Q: What does PBEsol give for A15 V3Sn (space group Pm-3n)?
A: The average DOS within approximately ±0.2 eV of the Fermi level is 1.450 states/eV per atom, the VRH shear modulus G is 9.68 GPa, the modulus of elasticity (Hill average) is 28.53 GPa, the elastic modulus C11 is 217.6 GPa, the elastic modulus C12 is 160.3 GPa and the elastic modulus C44 is 3.70 GPa.

Task: estimate the PBE result for Ga3 Pt2 (space group P-3m1).
Answer: average DOS within approximately ±0.2 eV of the Fermi level 0.231 states/eV per atom